ScCr2F7 (space group C2/m) by r2SCAN+U → ρ 3.20 g/cm³, energy relative to competing phases 60 meV atom⁻¹
rhombohedral Al2MnO6Ti (space group R3, No. 146) by r2SCAN+U → ρ 4.37 g/cm³, energy relative to competing phases 64 meV atom⁻¹